Calculated properties

With r²SCAN, we obtain for MgVF6 [C2/m] (-2% biaxial strain in the (100) plane) a calculated bandgap of 0.7 eV. With HSE, we obtain for LaAu2Zn2 [I4/mmm] a calculated bandgap of 0.0 eV. With HSE, we obtain for ZrFe6Ge4Si2 [P6/mmm] a calculated bandgap of 0.0 eV. Calculations on cesium tetrabromomanganate [I4/mmm] with GGA-PBEsol (remark: not the ground state) yield a calculated bandgap of 0.9 eV. With r²SCAN50, we obtain for C11H7N [P21] a calculated bandgap of 5.7 eV. Calculations on silicon(IV) sulfide [C2/m] with HSE yield a calculated bandgap of 1.7 eV. With DD-RSH-CAM, we obtain for C4Cl3CoO4Sn [R3] a calculated bandgap of 7.0 eV. With GGA-PBEsol, we obtain for CoPdFe6Pt2Ni6 [Cm] a calculated bandgap of 0.0 eV. Calculations on lead zirconate titanate 50/50 [P4/mmm] with GGA-PBEsol yield a calculated bandgap of 1.6 eV. Calculations on Au9CuNi2 [Cmmm] with HSE yield a calculated bandgap of 0.0 eV. Calculations on PdTeO3 [P21/m] (under biaxial strain of +1% in the (001) plane) with HSE12 yield a calculated bandgap of 2.7 eV. With r²SCAN, we obtain for Ti3VMoN5 [R3m] a calculated bandgap of 0.0 eV. Calculations on Sc5AgS8 [F-43m] with HSE yield a calculated bandgap of 2.5 eV. With HSE06+D3, we obtain for W2Mo2S2Te5Se [Cm] (under biaxial strain of +1.5% in the (001) plane) a calculated bandgap of 1.1 eV. With GGA-PBEsol, we obtain for K4InBrCl4 [Cm] (under biaxial strain of -1.2% in the (001) plane) a calculated bandgap of 3.0 eV. With GGA-PBEsol, we obtain for La6IrO12 [R-3] (under biaxial strain of +3% in the (0001) plane) a calculated bandgap of 0.6 eV. With TM, we obtain for Ge3Si4C3 [R3m] (P = 4.5 GPa) a calculated bandgap of 0.0 eV. With r²SCAN, we obtain for Al5GaN5As [P1] a calculated bandgap of 1.4 eV. Calculations on titanite-type CaGe2O5 [C2/c] (under biaxial strain of +1.2% in the (100) plane) with HSE yield a calculated bandgap of 4.3 eV. Calculations on C10H6Cl2N2S2 [P-1] (P = 4 GPa) with HSE06+D3(BJ) yield a calculated bandgap of 2.8 eV. With r²SCAN, we obtain for La2Ir3CuGa4 [P-4m2] ((110) plane strained biaxially by +2%, remaining dimensions unchanged) a calculated bandgap of 0.0 eV. With OFR2, we obtain for Tl2AgRhCl6 [Fm-3m] a calculated bandgap of 0.7 eV. With v2-sregTM, we obtain for c-boron nitride a calculated bandgap of 4.6 eV. In the lab, it shows a band gap of 6.4 eV (cubic). Calculations on NiSn [C2/m] with DFT-LDA yield a calculated bandgap of 0.0 eV. Calculations on Hf4ZrS10 [C2/m] with B3PW91 yield a calculated bandgap of 2.1 eV. With LAK, we obtain for CdInGaGeN4 [I-4] a calculated bandgap of 1.3 eV. With vdW-DF3-opt1, we obtain for Y2TaN3O [Immm] (P = 5 GPa) (remark: doubtful: the gap is so narrow that the bands may be crossed or inverted) a calculated bandgap of 0.1 eV. Calculations on Ba2CuO3 [Immm] (uniaxial strain ε = -2.4% along [010]) with PBEsol+DMFT yield a calculated bandgap of 0.0 eV. Calculations on Sr3PbTi2O9 [P-3m1] with HSE yield a calculated bandgap of 3.8 eV. With HSE12s, we obtain for Zr4HfSiN2 [P-6m2] (under biaxial strain of +2.4% in the (0001) plane) a calculated bandgap of 0.0 eV. Calculations on SnZn4Se5 [I4/mmm] (at 5 GPa) with HSE yield a calculated bandgap of 0.0 eV. Calculations on Ta3Ni [Pm-3n] (keeping the Ta3Pd lattice) with MS-B86bl yield a calculated bandgap of 0.0 eV.